compound & space group & case & method & remark & result & expt. \\
\hline
tetragonal Bi$_2$Se & I4$_1$/amd & ε_[001] = +1.5%, uniaxial & PET-MAD-S 1.6 (machine-learned potential) & - & V/N 32.2 Å3/atom & - \\
tetragonal La$_2$O$_3$ & P-4m2 & - & PBE & - & calculated direct gap E$_g$,dir 2.166 eV & La2O3 (C-form, Ia-3): optical gap 5.6 eV (film, onset of strong absorption, UV absorption edge) \\
orthorhombic TiMo$_3$Se$_8$ & Pmm2 & - & GFN1-xTB (tight binding) & without LO-TO splitting & top zone-centre optical mode 285 cm^-1 & - \\
IrSb3 & Im-3 & - & HSE03 & - & calculated bandgap energy 0.54 eV & - \\
Nb2S2SeTe & P3m1 & - & PBE+D3(BJ) & - & mass density 6.081 g/cc; average distance from each atom to its closest neighbor 2.563 Å; length of lattice vector a 3.396 Å; cell length c 12.48 Å; average of the 6 shortest interatomic distances from the Nb site 2.583 Å & - \\
trigonal ordered Si$_{0.5}$Ge$_{0.25}$Sn$_{0.25}$ & P3m1 & P = 2 GPa & r2SCAN & - & lowest Γ-point phonon frequency excluding acoustic modes (imaginary reported as negative) 55.47 cm^-1 & - \\
tetragonal SnZr$_2$Sr$_3$O$_9$ & P4/mmm & - & rigid-ion Morse (force field) & - & single-crystal elastic constant C44 76.48 GPa; Poisson's ratio (Hill) 0.260; polycrystalline longitudinal elastic wave velocity v$_l$ 7.399 km/s; isotropic aggregate V$_S$ 4.213 km/s; θ$_D$^el 577.0 K & - \\
3R-NbS$_2$ & R3m & - & SCAN & - & density of electronic states g(E) within roughly 0.2 eV on either side of the Fermi level 0.842 states/eV per atom; mean carrier speed at the Fermi energy 2.454 10⁵ m/s & - \\
ilmenite SnCdO$_3$ & - & (11-20) in-plane biaxial strain of +3% & PBEsol & - & V/N 13.5 Å3/atom & - \\
hexagonal GaN & P6$_3$/mmc & - & optB88-vdW & - & electron band mass 0.19 m₀ & GaN (wurtzite, P63mc): electron mass 0.2 m_e (300 K) \\
GaSe & - & isolated sheet, +3% in-plane uniaxial strain perpendicular to the shortest lattice vector & MACE-MPA-0 (machine-learned potential) & without LO-TO splitting & top zone-centre optical mode 277 cm^-1 & - \\
monoclinic Sn$_4$CuAu$_3$ & P2/m & - & PET-OMat-S (machine-learned potential) & - & bulk modulus 71 GPa & - \\
ZnGa2Se4 & I-4 & on the lattice of ZnIn2Se4 & PBE & - & single-crystal elastic constant C33 44.89 GPa; single-crystal elastic constant C44 23.62 GPa; Poisson's ratio (Hill) 0.154; polycrystalline longitudinal elastic wave velocity v$_l$ 3.279 km/s; isotropic aggregate V$_S$ 2.096 km/s; θ$_D$^el 224.8 K & - \\
CuAu-ordered Al$_{0.5}$Ga$_{0.5}$N & P-4m2 & +2% biaxial strain parallel to (001), zero out-of-plane strain & PBEsol & - & total energy per atom referenced to zero strain 11.34 meV per atom; direction-averaged in-plane stress σ$_{ip}$ (positive for tension) 7.984 GPa & - \\
GeS & - & isolated sheet, +1.5% uniaxial strain along the shortest lattice vector & HSE06@PBE & - & CBM depth below vacuum 3.05 eV & - \\
monoclinic Ti$_5$HfC$_3$N$_3$ & Cm & - & PBEsol & - & V/N 10.0 Å3/atom & - \\
orthorhombic Mo$_2$Nb$_3$CN$_4$ & Amm2 & (001) in-plane biaxial strain of +0.75% & WC & - & V/N 10.6 Å3/atom & - \\
monoclinic ordered Sc$_{0.6}$In$_{0.4}$N & C2/m & - & PBE & - & formation enthalpy -1.19 eV per atom & - \\
orthorhombic Ni$_2$Pd & Immm & ε_[001] = +1.5%, uniaxial & WC & - & calculated bandgap energy 0.00 eV & - \\
tetragonal HgPb$_2$F$_6$ & I4/mmm & - & r2SCAN & - & V/N 16.1 Å3/atom & - \\
rhombohedral ordered AlAs$_{0.5}$P$_{0.5}$ & R3m & - & PBE+D3(BJ) & - & electron band mass 0.32 m₀ & - \\
BaSrMn2O6 & P-6m2 & +2.4% uniaxial strain along [1-100] & r2SCAN & not the ground state & length of lattice vector a 5.678 Å; cell length c 4.854 Å; mass density 5.366 g/cc; average distance from each atom to its closest neighbor 2.077 Å; minimum first-shell distance around Mn 1.899 Å; maximum first-shell Mn–neighbour separation r$_{max}$ 1.907 Å & - \\
PtCrO2 & C2/m & - & PBE & - & formation enthalpy -1.39 eV per atom & - \\
MgZnO2 & Cm & - & PBEsol & doubtful & orientationally averaged effective hole mass (harmonic average) 0.893 m₀ & - \\
K2SnWO6 & Fm-3m & - & r2SCAN & - & formation enthalpy -2.19 eV per atom & - \\
CuPt-ordered InGaSb2 & R3m & +1% biaxial strain in the (0001) plane & LDA & - & V/N 31.2 Å3/atom & - \\
tetragonal TiPbSr$_2$O$_6$ & I4/m & - & PBE & - & formation enthalpy -2.39 eV per atom & - \\
monoclinic ordered In$_{0.75}$Ga$_{0.25}$Sb$_{0.25}$As$_{0.75}$ & Pm & - & HSEsol & doubtful: the step to a band edge, which was taken from another method's bands, may not hold here & calculated bandgap energy 0.00 eV & - \\
monoclinic ordered Sn$_{0.25}$Ge$_{0.75}$S$_{0.25}$Se$_{0.75}$ & Pm & ε_[001] = +1.5%, uniaxial & LDA & - & orientationally averaged effective hole mass (harmonic average) 0.290 m₀; total energy per atom referenced to zero strain 0.998 meV per atom; longitudinal stress in uniaxial tension (+) or compression (−) 0.958 GPa & - \\
hexagonal SbNbTe$_4$ & P-6m2 & ε_[1-100] = +2.4%, uniaxial & LDA & - & density of electronic states g(E) within roughly 0.2 eV on either side of the Fermi level 0.853 states/eV per atom; total energy per atom referenced to zero strain 1.400 meV per atom; longitudinal stress in uniaxial tension (+) or compression (−) 0.815 GPa & - \\
hexagonal MoTaSe$_4$ & P-6m2 & ε_[11-20] = +1.6%, uniaxial & PBEsol & - & calculated bandgap energy 0.00 eV & - \\
rhombohedral TaNb$_2$VC$_4$ & R3m & ε_[0001] = +1%, uniaxial & PBE & - & V/N 10.8 Å3/atom & - \\